Within r2SCAN, barium zirconium borate (BaZr(BO3)2) (R-3, No. 148) is found to have a hole Fröhlich coupling constant of 7.4 and an electron Fröhlich coupling constant of 5.0.
Mg1 O8 Zn7 (Cm, No. 8) was studied in r2SCAN, where its hole Fröhlich coupling constant equals 2.3 and its electron Fröhlich coupling constant equals 0.83.
stannite CuZn2InS4 (I-42m) was studied in r2SCAN, where its hole Fröhlich coupling constant equals 0.87 and its electron Fröhlich coupling constant equals 0.37.
Within r2SCAN, hafnium titanate (HfTiO4) (P-1, No. 2) is found to have a hole Fröhlich coupling constant of 2.8 and an electron Fröhlich coupling constant of 4.8.